Computed values

O<sub>2</sub>S<sub>4</sub>SrTa<sub>2</sub> (#5) by r²SCAN+D3(BJ) (remark: doubtful) => CBM effective mass 1.40 mₑ
CuKO<sub>2</sub>Rb<sub>4</sub>Se (#123) by PBEsol+U => CBM effective mass 0.45 mₑ
BaPbS<sub>4</sub>Sr<sub>2</sub> (#10) by GGA-PBEsol => CBM effective mass 0.46 mₑ
AgInSeTe<sub>2</sub>Zn (#1) by r²SCAN+D4+SOC => CBM effective mass 0.07 mₑ
lithium azide (#166) by r2SCAN meta-GGA => CBM effective mass 1.60 mₑ
ordered AlP<sub>0.4</sub>As<sub>0.2</sub>Sb<sub>0.4</sub> (#160) by GGA-PBEsol (remark: doubtful: the gap is so narrow that the bands may be inverted) => CBM effective mass 0.35 mₑ
Li2TlInI4 (P2/m) by r2SCAN meta-GGA (remark: doubtful) => CBM effective mass 0.40 mₑ
AlAsPY (#156) by WC => CBM effective mass 0.15 mₑ
ordered NaTa<sub>0.5</sub>Nb<sub>0.5</sub>O<sub>3</sub> (#44) by HSE06 hybrid DFT => CBM effective mass 0.47 mₑ
Ruddlesden–Popper Cd<sub>2</sub>Cl<sub>7</sub>Cs<sub>3</sub> by r²SCAN+rVV10 => CBM effective mass 0.45 mₑ
Fe<sub>2</sub>S<sub>4</sub>Sr (#87) by r2SCAN meta-GGA (remark: doubtful) => CBM effective mass 2.29 mₑ
KBa2AsO5 (Immm) by GAM => CBM effective mass 0.52 mₑ
As<sub>2</sub>O<sub>2</sub>S<sub>3</sub>Sr<sub>2</sub> (#12) by PBEsol+D3(BJ) (remark: doubtful) => CBM effective mass 0.36 mₑ
ordered Sr<sub>0.5</sub>Ca<sub>0.5</sub>W<sub>0.5</sub>Mo<sub>0.5</sub>O<sub>4</sub> (#82) by DFT-LDA (remark: doubtful) => CBM effective mass 2.58 mₑ
AgAlTe<sub>4</sub>Zn<sub>2</sub> (#121) by DFT-LDA => CBM effective mass 0.08 mₑ
FK<sub>2</sub>O<sub>3</sub>Sb (#107) by HSE06 hybrid DFT => CBM effective mass 0.44 mₑ
ordered In<sub>0.8</sub>Al<sub>0.2</sub>P<sub>0.8</sub>Sb<sub>0.2</sub> (#44) by r2SCAN meta-GGA => CBM effective mass 0.09 mₑ
Ba2C2Te (C2/m) by r²SCAN+D3(BJ)-ATM => CBM effective mass 0.48 mₑ
H<sub>2</sub>O<sub>3</sub>PRbS (#8) by GGA-PBEsol => CBM effective mass 0.44 mₑ
CdPbSe<sub>2</sub> (#12) by rev-vdW-DF2 => CBM effective mass 0.24 mₑ
AgIO3 (R3m) by AM05 => CBM effective mass 0.57 mₑ
Br<sub>2</sub>Cu<sub>2</sub>HgI<sub>2</sub> (#1) by GFN1-xTB (tight binding) => CBM effective mass 0.27 mₑ
Ag<sub>2</sub>CdSiTe<sub>4</sub> (#121) by r2SCAN meta-GGA => CBM effective mass 0.09 mₑ
Ga<sub>2</sub>InNaS<sub>4</sub> (#87) by HSE06 hybrid DFT => CBM effective mass 0.52 mₑ
Be<sub>4</sub>CdSSe<sub>4</sub> (#44) by r2SCAN meta-GGA (remark: doubtful) => CBM effective mass 0.38 mₑ
AsCdGaSe (#160) by HSE06 hybrid DFT => CBM effective mass 0.06 mₑ
ordered Ga<sub>0.75</sub>Al<sub>0.25</sub>Sb<sub>0.25</sub>As<sub>0.75</sub> (#6) by TASK => CBM effective mass 0.15 mₑ
BaCaF4 (Cmcm) by r²SCAN+D3(BJ) => CBM effective mass 0.67 mₑ
LiPRuZr (#216) by SCAN+rVV10 => CBM effective mass 0.70 mₑ
Ag<sub>3</sub>Cl<sub>6</sub>Cu<sub>2</sub>Na (#5) by r2SCAN meta-GGA => CBM effective mass 0.33 mₑ
Na<sub>3</sub>O<sub>6</sub>ScY<sub>2</sub> (#12) by r2SCAN meta-GGA (remark: doubtful) => CBM effective mass 1.04 mₑ
ordered NaAl<sub>0.5</sub>Ga<sub>0.5</sub>S<sub>2</sub> (#82) by AM05 => CBM effective mass 0.30 mₑ